Simulation summary

Calculations on GdCuOSe (space group P4/nmm, tetragonal) (uniaxially strained by +0.75% along [100]) with AM05+U yield a total magnetic moment per atom of 1.75 μB/atom.
Calculations on BaSr2Pb3SeS5 (space group Cm, monoclinic) with PET-MAD-S 1.6 (machine-learned potential) yield an E_f of -1.57 eV per atom.
Calculations on Cr2WNi9 (space group P-3m1) with PBEsol+SOC yield a total magnetic moment per atom of 0.52 μB/atom.
With r2SCAN, we obtain for ZnVGe (space group P4/nmm, tetragonal) an ab-plane electron-phonon resistivity at 300 K of 30.11 μΩ-cm, a c-axis electron-phonon resistivity at 300 K of 86.47 μΩ-cm, an electron-phonon coupling constant λ of 0.496 and a conduction-electron mean free path at 300 K of 3.837 nm.
Calculations on Ba2ZnSeO6 (space group Fm-3m) with PBEsol yield a Hill-averaged shear modulus G_H of 60.26 GPa, an E_VRH of 157.2 GPa, an elastic stiffness constant C11 of 174.4 GPa, an elastic stiffness constant C12 of 113.7 GPa, an elastic stiffness constant C44 of 95.05 GPa and a Hill-averaged Poisson ratio of 0.304.
With r2SCAN, we obtain for Ta2Ti4C3 (space group P3m1, trigonal) a near-Fermi-level density of states (DOS, window half-width ≈ 0.2 eV) of 0.891 states/eV per atom.
With PBEsol, we obtain for Ni5Ge (space group Cmmm) a bulk elastic modulus of 222 GPa.
Calculations on ZrTe2S6 (space group C2/m, monoclinic) with TM (remark: doubtful: it includes the strain energy of another functional's geometry) yield an E_f of -0.55 eV per atom.